Computed values

Task: estimate the r²SCAN on rescaled PBEsol geometries result for a freestanding 1.84-nm-thick (100)-oriented thin film of CoAl in Pm-3m (13 atomic planes, top and bottom surfaces terminated by aluminum).
Answer: electronic density of states at the Fermi energy, N(E_F) 0.299 states/(eV atom)

Task: estimate the PBEsol + non-self-consistent spin-orbit coupling on rescaled r²SCAN geometries result for a freestanding 1.24-nm-thick (110)-oriented thin film of RuSi in Pm-3m (thickness of 6 atomic planes).
Answer: electronic density of states at the Fermi energy, N(E_F) 0.265 states/(eV atom)

Q: What does LDA on PBEsol geometries give for non-crystalline Ti3Al (structure obtained by quenching the liquid) (remark: a learned potential made the glass)?
A: The D(E_F) is 1.2 states/(eV atom) and the energy above the P63/mmc crystal is 0.196 eV/atom.

Q: What does DFT (r2SCAN) give for a free-standing 0.46 nm diameter [010] nanowire of PtSi in Pnma (4 atoms per repeat, as Pt2Si2) (remark: the relaxation wasn't fully converged; magnetic here, unlike the bulk, perhaps spuriously; functionals differ widely on its moments; its moments gain little, and may vanish with more k-points)?
A: The electronic density of states at the Fermi energy, N(E_F) is 0.735 states/(eV atom).

Task: estimate the PBEsol + non-self-consistent spin-orbit coupling on rescaled r²SCAN geometries result for a free-standing [110] NW (diameter 1.51 nm) of Ag in Fm-3m (30 atoms per period).
Answer: electronic density of states at the Fermi energy, N(E_F) 0.307 states/(eV atom)

Q: What does RPBE on rescaled r²SCAN geometries give for a free-standing [111] NW (diameter 0.47 nm) of W in Im-3m (3 atoms per period) (remark: functionals differ widely on its moments; a lower magnetic state may have been missed)?
A: The electronic density of states at the Fermi energy, N(E_F) is 1.92 states/(eV atom).

Q: What does r²SCAN on PBEsol geometries give for a random distribution of Si on the Ta sublattice of TaSi2 in P6_222 (c = 3.2/100 per lattice site, or 10% relative to Ta sites only) (remark: many defects may have changed form on relaxing)?
A: The electronic density of states at the Fermi energy, N(E_F) is 0.30 states/(eV atom).

Task: estimate the DFT-PBEsol result for a random distribution of tungsten vacancies in Al5W in P6_322 (c = 6.2/100 per lattice site, or 38% relative to W sites only).
Answer: electronic density of states at the Fermi energy, N(E_F) 0.35 states/(eV atom)

Q: What does PBEsol + non-self-consistent spin-orbit coupling on rescaled r²SCAN geometries give for a free-standing [110] NW (diameter 1.24 nm) of TaP in I4_1md (Ta18P18 per period, 36 atoms in total) (remark: partly reconstructed from the ideal cut)?
A: The electronic density of states at the Fermi energy, N(E_F) is 0.503 states/(eV atom).

Q: What does LDA on PBEsol geometries give for randomly distributed C interstitials in NiSi2 in Fm-3m (12.1 defects per 100 lattice sites) (remark: the lattice partly rebuilt itself on relaxing; a cell changed shape, which a film might not allow)?
A: The electronic density of states at the Fermi energy, N(E_F) is 0.26 states/(eV atom).

Task: estimate the DFT-PBEsol result for antisite disorder in Al2Sc in Fd-3m (long-range order parameter 0.76, where 1 is ordered and 0 random).
Answer: electronic density of states at the Fermi energy, N(E_F) 0.63 states/(eV atom) and per-atom energy increase over the pristine crystal 0.131 eV per atom

Task: estimate the DFT (r2SCAN) result for a free-standing 0.8 nm thick (100) film of CuAl2 in I4/mcm (8 atomic layers, both faces Al-terminated and cut 1.09 Å above the next Al layer, with 3.5 F atoms/nm² adsorbed in an ordered layer on the top face).
Answer: DOS(E_F) normalised by the number of atoms in the conductor 0.316 states/(eV atom)

Q: What does PBEsol on rescaled r²SCAN geometries give for a free-standing [111] NW (diameter 1.56 nm) of IrAl in Pm-3m (Al37Ir37 per period, 74 atoms in total)?
A: The electronic density of states at the Fermi energy, N(E_F) is 0.410 states/(eV atom).

Q: What does DFT-PBEsol give for amorphous LuSi (melt-quenched) (remark: a learned potential made the glass)?
A: The D(E_F) is 0.54 states/(eV atom) and the energy above the Cmcm crystal is 0.272 eV/atom.

Q: What does r²SCAN on rescaled PBEsol geometries give for a free-standing [0001] NW (diameter 0.85 nm) of Co in P6_3/mmc (22 atoms per period)?
A: The electronic density of states at the Fermi energy, N(E_F) is 0.831 states/(eV atom).

Q: What does r²SCAN on PBEsol geometries give for anti-site disordering in RhSi in P2_13 (S_LRO = 0.75, versus 1 for the ordered crystal and 0 for random site occupancy) (remark: the lattice partly rebuilt itself on relaxing; not fully relaxed)?
A: The electronic density of states at the Fermi energy, N(E_F) is 0.30 states/(eV atom) and the per-atom energy increase over the pristine crystal is 0.182 eV per atom.

Task: estimate the r²SCAN on PBEsol geometries result for a random distribution of silicon vacancies in HfSi in Pnma (c = 6.2/100 per lattice site, or 12% relative to Si sites only).
Answer: electronic density of states at the Fermi energy, N(E_F) 0.48 states/(eV atom)

Q: What does r²SCAN on PBEsol geometries give for randomly placed interstitial O atoms in VSi2 in P6222 (3.2 per 100 lattice sites) (remark: the interstitials may not be on their most stable site)?
A: The electronic density of states at the Fermi energy, N(E_F) is 0.52 states/(eV atom).

Task: estimate the LDA on PBEsol geometries result for a random distribution of Ru on the Ta sublattice of TaC in Fm-3m (c = 12.0/100 per lattice site, or 24% relative to Ta sites only).
Answer: electronic density of states at the Fermi energy, N(E_F) 0.28 states/(eV atom)

Task: estimate the r²SCAN on PBEsol geometries result for a random distribution of Si on the Hf sublattice of HfN in Fm-3m (c = 2.9/100 per lattice site, or 6% relative to Hf sites only).
Answer: electronic density of states at the Fermi energy, N(E_F) 0.28 states/(eV atom)

Q: What does RPBE on rescaled r²SCAN geometries give for a freestanding 0.74-nm-thick (111)-oriented thin film of NiAl in Pm-3m (9 atomic layers thick, Al-terminated top and bottom, top side covered with 7.1 ordered F adatoms per nm²)?
A: The DOS(E_F) normalised by the number of atoms in the conductor is 0.574 states/(eV atom).

Q: What does PBEsol + non-self-consistent spin-orbit coupling on rescaled r²SCAN geometries give for a freestanding 0.44-nm-thick (110)-oriented thin film of Au in Fm-3m (thickness of 3 atomic planes)?
A: The electronic density of states at the Fermi energy, N(E_F) is 0.349 states/(eV atom).

Q: What does PBEsol on rescaled r²SCAN geometries give for a free-standing 3.08 nm thick (10-10) film of MoP in P-6m2 (22 atomic layers, unlike faces with the top one P-terminated)?
A: The electronic density of states at the Fermi energy, N(E_F) is 0.467 states/(eV atom).

Task: estimate the r²SCAN on PBEsol geometries result for anti-site disordering in Re2Al in I4/mmm (S_LRO = 0.74, versus 1 for the ordered crystal and 0 for random site occupancy) (remark: a cell changed shape, which a film might not allow).
Answer: electronic density of states at the Fermi energy, N(E_F) 0.46 states/(eV atom) and per-atom energy increase over the pristine crystal 0.137 eV per atom